First-principles data

compound & system & functional & remark & quadrupole coupling C_Q of ⁷¹Ga [MHz] \\
\hline
amorphous In-Ga-Zn-O (In:Ga:Zn = 2:1:1) & Ga atom (bonded to 4 O; 3.46 Å from the defect) at an O vacancy (charge +2; the missing O was bonded to 3 In and 1 Zn; nearest metals In at 2.2 Å, In at 2.4 Å, In at 2.4 Å, Zn at 2.9 Å and Ga at 3.5 Å) & LAK on r2SCAN geometries & such values missed their lab check; a learned potential made the glass; includes a lasting rearrangement of the glass & 18.4 \\